lutetium tantalate (LuTaO₄) (P2₁) | DFT-PBE | density: 9.77 g/cm³ | energy above competing phases: 64 meV/atom | cohesive energy: 7.28 eV/atom; vs measured: LuTaO4 (phase not stated): density 9.75 g/cm³